First-principles data

orthorhombic Zr4Ga2S in Pbam, (111) facet by r2SCAN => γ_surf 0.90 J/m^2
spinel zinc cobaltite, (311) facet, spin-unpolarized by r2SCAN => γ_surf 2.26 J/m^2
monoclinic Pb2Ti3O8 in C2/m by r2SCAN+rVV10 => energy cost of exfoliation per unit area (ΔE_exf) 34.7 meV/Å²
tetragonal Mg2WPt9 in P4/mmm by r2SCAN => ρ 18.11 g/cm³, energy relative to the most stable decomposition products -5 meV/atom, cohesive energy per atom 5.74 eV per atom, electronic density of states at the Fermi level N(E_F) 0.60 per eV per atom